DFT results

* HfC (Fm-3m), Cu migration by the interstitial mechanism: r²SCAN Bader charge on Cu at the saddle point -0.01 e, magnetic moment of Cu at the transition state 0.0 μB, saddle-point relaxation volume 18.2 Å3, shortest Cu-C interatomic distance at the saddle point 1.84 angstrom, shortest Cu-Hf interatomic distance at the saddle point 2.16 angstrom
* single interstitial Cu atom in a-Si₂N₂O, total cell charge +2, mean over cells of the lowest-energy site: r²SCAN (remark: a learned potential made the glass; the guest binds to a flaw of the glass in some cells) Bader effective charge of Cu, positive for electron loss 1.00 e, net spin moment 1 μB
* extra Cu atom in borophosphosilicate glass with 3 B and 2 P per 14 Si, total cell charge +1, mean over cells of the lowest-energy site: r²SCAN (remark: the glass is a bond-switching model) Bader effective charge of Cu, positive for electron loss 0.74 e, net spin moment 0 μB
* single interstitial Cu atom in a-Si₄O₅N₂, q = 0, mean over supercells: r²SCAN (remark: a learned potential made the glass; charge or spin leaves the guest in some cells) Bader charge of Cu in the initial state of the migration 0.58 e, net spin moment at the start of migration 1 μB, distance from Cu to its nearest atom at the start of migration 1.83 angstrom, E_strain of the glass (initial state of migration) 2.77 eV